First-principles data

* Ti₅Si₃ (pentatitanium trisilicide) (P6₃/mcm), vacancy-mediated Sn diffusion, substitutional on the Ti site, paired with V_Ti: r2SCAN (remark: not checked against measurements) impurity–vacancy binding energy (positive if attractive) 0.33 eV
* HfC (hafnium carbide) (Fm3̄m), vacancy-mediated Cu diffusion, substitutional on the C site, paired with V_C: PBEsol on r2SCAN geometries (remark: not checked against measurements) impurity–vacancy binding energy (positive if attractive) 0.14 eV
* TaN (tantalum nitride) (P6̄m2), vacancy-mediated Ni diffusion, substitutional on the Ta site, paired with V_Ta: RPBE on r2SCAN geometries (remark: not checked against measurements) impurity–vacancy binding energy (positive if attractive) 0.46 eV
* TiN (titanium nitride) (Fm3̄m), vacancy-mediated Ag diffusion, substitutional on the N site, paired with V_N: PBEsol on r2SCAN geometries (remark: not checked against measurements) impurity–vacancy binding energy (positive if attractive) 0.04 eV
* TaC (Fm-3m), Zn migration by the vacancy mechanism, on C's site, paired with a vacancy of C: RPBE on r2SCAN geometries (remark: not checked against measurements) impurity–vacancy binding energy (positive if attractive) 0.06 eV
* RuAl (ruthenium aluminide) (Pm3̄m), vacancy-mediated Co diffusion, substitutional on the Al site, paired with V_Al: RPBE on r2SCAN geometries (remark: not checked against measurements; the vacancy wasn't relaxed in its final electronic state) impurity–vacancy binding energy (positive if attractive) 0.07 eV
* NiAl (Pm-3m), Ta migration by the vacancy mechanism, on Al's site, paired with a vacancy of Al: RPBE on r2SCAN geometries (remark: not checked against measurements) impurity–vacancy binding energy (positive if attractive) 0.31 eV
* TiC (titanium carbide) (Fm3̄m), vacancy-mediated Mn diffusion, substitutional on the C site, paired with V_C: optB86b-vdW on r2SCAN geometries (remark: not checked against measurements) impurity–vacancy binding energy (positive if attractive) 0.10 eV
* WSi₂ (tungsten disilicide) (I4/mmm), vacancy-mediated Mo diffusion, substitutional on the W site, paired with V_W: r2SCAN (remark: not checked against measurements; may not be converged with the cell's size; a structure wasn't relaxed in its final electronic state) impurity–vacancy binding energy (positive if attractive) 0.02 eV
* RuTi (Pm3̄m), vacancy-mediated W diffusion, substitutional on the Ru site, paired with V_Ru: PBEsol on r2SCAN geometries (remark: not checked against measurements) impurity–vacancy binding energy (positive if attractive) -0.04 eV
* WC (tungsten carbide) (P6̄m2), vacancy-mediated Mn diffusion, substitutional on the W site, paired with V_W: optB86b-vdW on r2SCAN geometries (remark: not checked against measurements) impurity–vacancy binding energy (positive if attractive) 0.11 eV
* Ti₃SiC₂ (titanium silicon carbide) (P6₃/mmc), vacancy-mediated Co diffusion, substitutional on the Si site, paired with V_Si: optB86b-vdW on r2SCAN geometries (remark: not checked against measurements; the host rearranges differently round the pair and the lone vacancy) impurity–vacancy binding energy (positive if attractive) 0.17 eV
* TaSi2 (P6222), Co migration by the vacancy mechanism, on Si's site, paired with a vacancy of Si: optB86b-vdW on r2SCAN geometries (remark: not checked against measurements) impurity–vacancy binding energy (positive if attractive) -0.05 eV
* HfN (Fm-3m), W migration by the vacancy mechanism, on Hf's site, paired with a vacancy of Hf: optB86b-vdW on r2SCAN geometries (remark: not checked against measurements) impurity–vacancy binding energy (positive if attractive) 0.18 eV
* CoSi₂ (cobalt disilicide) (Fm3̄m), vacancy-mediated Sn diffusion, substitutional on the Si site, paired with V_Si: r2SCAN (remark: not checked against measurements; a structure wasn't relaxed in its final electronic state; the host rearranges differently round the pair and the lone vacancy) impurity–vacancy binding energy (positive if attractive) 0.26 eV
* Ta4N3 (I4/mmm), Cu migration by the vacancy mechanism, an ordered alloy, on Ta's site, paired with a vacancy of Ta: r2SCAN (remark: not checked against measurements) impurity–vacancy binding energy (positive if attractive) 0.35 eV